Calculated properties

| Compound | Symmetry | System | Theory | Remark | Result |
|---|---|---|---|---|---|
| clean Ge(001)-(2×1) | - | reaction SnH4(g) → SnH3* + H* (dissociative adsorption; SnH3 goes to the Sn atom and H to the Ge atom) at the two atoms of one dimer (bare Ge and bare Sn), slab model with a 2.56 nm² lateral cell | r2SCAN+rVV10 | not checked against measurements | adsorption energy before reaction (negative if bound) -0.59 eV; reaction energy (from the separated reactants to the product, at the best site found) -1.69 eV |
| W | Im-3m | interstitial C at the ⟨100⟩ edge dislocation, Burgers vector ⟨100⟩, line along ⟨011⟩, glide plane (011), one defect per 8.9 Å of line | PBEsol | - | distance from C to its nearest atom (in the bulk) 1.94 Å; Löwdin charge of C (in the bulk) -0.69 e |
| Si₀.₅Ge₀.₅(100) with each dimer bearing OH at its Si end and H at its Ge end, on alternating sides from dimer to dimer along the row | - | band of the Ge-H stretch of GeH bonded to three Si (one mode per cell) at the reacting site after the step O-H* + HfCl4 → O-HfCl3* + HCl, computational cell 1.2 nm² in area | r2SCAN+rVV10 | one random arrangement of the alloy; the product may have lower forms | harmonic wavenumber 2081 cm-1; anharmonic wavenumber (Morse estimate) 2001 cm-1; harmonic wavenumber with D in place of H 1482 cm-1 |
| P6_3mc ZnO with a substitutional Y_Zn concentration of 5.9×10²⁰ cm⁻³ (1.39% of Zn sites) | - | without spin-orbit coupling, periodic arrangement of neutral dopant atoms, undoped bulk r2SCAN cell dimensions | r2SCAN | the same calculation in HSE06 missed its lab check | calculated change in the band gap (undoped host with as many electrons in jellium) -0.012 eV; rise of the absorption edge (undoped host with as many electrons in jellium) 0.947 eV; optical effective mass (undoped host with as many electrons in jellium) 0.395 m_e; unscreened plasma energy (undoped host with as many electrons in jellium) 1.43 eV |